| Crystal | Symmetry | Theory | Result | experimental value |
|---|---|---|---|---|
| ordered Mg0.5Zn0.5Fe2O4 | R3m, No. 160 | r2SCAN | density 4.97 g/cm³; cohesive energy 5.04 eV/atom | - |
| TlEuS2 | R-3m | r2SCAN | density 6.43 g/cm³; energy above competing phases 18 meV/atom; cohesive energy 3.97 eV/atom; states at Fermi level 0.64 per eV per atom | - |
| As2 Rb1 Sb1 Zn4 | P4mm, No. 99 | r2SCAN | density 5.37 g/cm³; energy above competing phases 15 meV/atom; cohesive energy 2.19 eV/atom; states at Fermi level 0.08 per eV per atom | - |
| U4Os7Si6 | Im-3m | PBE | density 14.73 g/cm³; energy above competing phases -66 meV/atom; cohesive energy 7.10 eV/atom; states at Fermi level 1.05 per eV per atom | - |
| Cu4 Ni1 Zr1 | F-43m, No. 216 | r2SCAN | density 8.63 g/cm³; energy above competing phases 27 meV/atom; cohesive energy 4.48 eV/atom; states at Fermi level 0.31 per eV per atom | - |
| platinum dibismuthide | C2/m, No. 12 | r2SCAN+rVV10 | density 13.29 g/cm³; cohesive energy 3.95 eV/atom; states at Fermi level 0.357 per eV per atom | PtBi2 (pyrite, Pa-3): density = 13.526 g/cm³ (298 K) |
| Cl2 Cr1 O2 | Fmm2, No. 42 | PBE | density 1.56 g/cm³; energy above competing phases -61 meV/atom; cohesive energy 3.93 eV/atom | - |
| AuScF6 | P-1 | r2SCAN+rVV10 | density 4.01 g/cm³; cohesive energy 4.33 eV/atom | - |
| B4 Mn3 Mo1 | Pm, No. 6 | r2SCAN | density 6.93 g/cm³; energy above competing phases 32 meV/atom; cohesive energy 5.46 eV/atom; states at Fermi level 0.33 per eV per atom | - |
| Ge1 Rh1 Th1 | Cmcm, No. 63 | r2SCAN | density 10.56 g/cm³; energy above competing phases 10 meV/atom; cohesive energy 6.07 eV/atom; states at Fermi level 0.78 per eV per atom | - |
| Bi1 Fe1 O5 Si1 | C2/c, No. 15 | r2SCAN | density 6.52 g/cm³; energy above competing phases 58 meV/atom; cohesive energy 5.27 eV/atom | - |
| sodium tetrafluoroferrate(III) | P21/c, No. 14 | r2SCAN | density 3.36 g/cm³; energy above competing phases -6 meV/atom; cohesive energy 4.32 eV/atom | NaFeF4 (NaNbO2F2 type, P21/c): density = 3.28 g/cm³ (single crystal, measured density) |
| Os3 Si4 Sn3 | Im-3m, No. 229 | PBE | density 9.57 g/cm³; energy above competing phases 178 meV/atom; cohesive energy 5.41 eV/atom; states at Fermi level 0.42 per eV per atom | - |
| gallium orthoniobate | Cm, No. 8 | r2SCAN+U | density 4.95 g/cm³; energy above competing phases 126 meV/atom | - |
| lithium zinc nitride | I-4, No. 82 | r2SCAN | density 4.89 g/cm³; energy above competing phases 44 meV/atom; cohesive energy 2.96 eV/atom | LiZnN (antifluorite type, F-43m): density = 4.61 g/cm³ |
| Mn1 Pt1 Y1 | Pnma, No. 62 | r2SCAN | density 9.28 g/cm³; energy above competing phases -6 meV/atom; cohesive energy 5.25 eV/atom; states at Fermi level 0.77 per eV per atom | - |
| Y2CrMoO6 | P21/c | r2SCAN | density 6.06 g/cm³; energy above competing phases 80 meV/atom; cohesive energy 6.44 eV/atom | - |
| O3-lithium iron dioxide | - | r2SCAN | density 4.35 g/cm³; cohesive energy 4.85 eV/atom | LiFeO2 (cubic, Fm-3m): density = 4.368 g/cm³ (single crystal) |
| Ge1 Lu2 Mo1 O8 | I-4, No. 82 | r2SCAN | density 7.81 g/cm³; energy above competing phases -21 meV/atom; cohesive energy 6.28 eV/atom | - |
| Br6 Cs1 Rb2 Y1 | Pc, No. 7 | r2SCAN+rVV10 | density 3.70 g/cm³; energy above competing phases 24 meV/atom; cohesive energy 3.67 eV/atom | - |
| Al1 Fe1 Mo1 O4 | Imma, No. 74 | r2SCAN+U | density 5.27 g/cm³; energy above competing phases 13 meV/atom | - |
| half-Heusler TiPtSn | - | r2SCAN | density 10.14 g/cm³; energy above competing phases -260 meV/atom; cohesive energy 5.48 eV/atom | - |
| Ga3 Ir4 Sc1 | Im-3m, No. 229 | r2SCAN | density 14.77 g/cm³; energy above competing phases -2 meV/atom; cohesive energy 5.78 eV/atom; states at Fermi level 0.24 per eV per atom | - |
| Na5Co3H12 | Im-3m | PBE | density 2.91 g/cm³; energy above competing phases 80 meV/atom; cohesive energy 2.49 eV/atom; states at Fermi level 0.20 per eV per atom | - |